Task: estimate the r2SCAN meta-GGA result for ordered Fe2Ga0.5Al2.5 (110) in P4/mmm (4.1-Å-thick slab).
Answer: density of states N(E) averaged over approximately EF ± 0.2 eV 0.341 states/eV per atom, spin polarisation near the Fermi level -20.26 % and largest on-site spin moment 2.576 Bohr magnetons

Task: estimate the r2SCAN+SOC result for MgZr2Ir3 in P4/mmm.
Answer: density of states N(E) averaged over approximately EF ± 0.2 eV 0.487 states/eV per atom

Q: What does DFT (PBEsol) give for Y2Sb in P4/nmm?
A: The density of states N(E) averaged over approximately EF ± 0.2 eV is 0.787 states/eV per atom, the Voigt–Reuss–Hill shear modulus is 39.12 GPa, the Young's modulus E in the Hill approximation is 98.29 GPa, the elastic stiffness coefficient c11 is 105.1 GPa, the elastic stiffness coefficient c12 is 47.91 GPa and the elastic stiffness coefficient c13 is 36.96 GPa.

Q: What does HSE06 hybrid DFT give for NbVB (001) in I4/mmm (6.5-Å-thick slab)?
A: The density of states N(E) averaged over approximately EF ± 0.2 eV is 0.581 states/eV per atom.

Q: What does r2SCAN+SOC give for the (10-10) surface of AuIn in P63/mmc (11.2 Å film)?
A: The density of states N(E) averaged over approximately EF ± 0.2 eV is 0.381 states/eV per atom.

Q: What does r2SCAN meta-GGA give for Ba2NiP in R3m?
A: The density of states N(E) averaged over approximately EF ± 0.2 eV is 0.633 states/eV per atom and the avg. Fermi velocity vF is 3.659 10⁵ m/s.

Task: estimate the HSE06 hybrid DFT result for RuPt2Ni2Al5 in P4mm.
Answer: density of states N(E) averaged over approximately EF ± 0.2 eV 0.258 states/eV per atom

Task: estimate the HSE06 hybrid DFT result for Zr2Al3 (110) in P4/m (4.7-Å-thick slab).
Answer: density of states N(E) averaged over approximately EF ± 0.2 eV 0.825 states/eV per atom

Q: What does r2SCAN meta-GGA give for a thin film exposing the (001) face of Pt3AgCu8 (roughly 13 Å in thickness, a {111} face of the cubic parent, outermost copper substituted with nickel) (remark: doubtful: the cells may differ in a second way, such as a distortion that only some of them made, so their differences needn't come from the stated change)?
A: The density of states N(E) averaged over approximately EF ± 0.2 eV is 0.481 states/eV per atom.

Q: What does DFT (PBEsol) give for TiAuZn2 (110) in F-43m (11.0-Å-thick slab)?
A: The density of states N(E) averaged over approximately EF ± 0.2 eV is 0.489 states/eV per atom.

Task: estimate the HSE06 hybrid DFT result for CoNi4 (110) in I4/m (7.8-Å-thick slab).
Answer: density of states N(E) averaged over approximately EF ± 0.2 eV 0.296 states/eV per atom, spin polarisation near the Fermi level -14.46 % and largest on-site spin moment 2.159 Bohr magnetons

Task: estimate the r2SCAN meta-GGA result for La3Pd6Zn2Al (10-10) in P-3m1 (9.8-Å-thick slab).
Answer: density of states N(E) averaged over approximately EF ± 0.2 eV 0.576 states/eV per atom

Q: What does HISS give for NbW2 in Cmmm?
A: The density of states N(E) averaged over approximately EF ± 0.2 eV is 0.375 states/eV per atom.

Q: What does PBEsol+SOC give for HfPo in Fm-3m?
A: The density of states N(E) averaged over approximately EF ± 0.2 eV is 1.114 states/eV per atom and the avg. Fermi velocity vF is 4.567 10⁵ m/s.

Task: estimate the r2SCAN meta-GGA result for Sc3NiCu2 (010) in Cmmm (6.7-Å-thick slab).
Answer: density of states N(E) averaged over approximately EF ± 0.2 eV 0.735 states/eV per atom

Q: What does DFT-LDA give for WPt4Cu3 (100) in I4/mmm (7.8-Å-thick slab)?
A: The density of states N(E) averaged over approximately EF ± 0.2 eV is 0.716 states/eV per atom.